Crystal & System & Functional & Remark & Result \\
\hline
Al vacancy near the interface of a Si3N4 layer on the polar faces of Al0.25Ga0.75N & 1.4 Å into the Al0.25Ga0.75N from interface 2, the N face, (000-1), of Al0.25Ga0.75N against Si3N4, at a site bonded to 4 N & HISS & one site in one model; includes a wider rearrangement of the stack; the same calculation in HSE06 missed its lab check & thermodynamic charge-state transition energy (+3/+1) from the valence band top of Al0.25Ga0.75N 1.51 eV; thermodynamic charge-state transition energy (+1/-1) from the valence band top of Al0.25Ga0.75N 2.38 eV \\
Ga dangling bond with three N back-bonds and added SH near the SiO2 interface on the polar faces of Al0.25Ga0.75N & 0.6 Å into the Al0.25Ga0.75N from interface 1, the metal face, (0001), of Al0.25Ga0.75N against SiO2 & DFT-HSE06 & one site in one model; a lower structure may be missing; the passivant also bonds to other atoms; the passivant doesn't stay bonded at the defect; the defect moves or rebonds away from this site; a nearby site is lower; a lower state of another sort isn't counted; its depth differs with its charge; this method missed its lab check & thermodynamic charge-state transition energy (+1/0) from the valence band top of Al0.25Ga0.75N 1.36 eV \\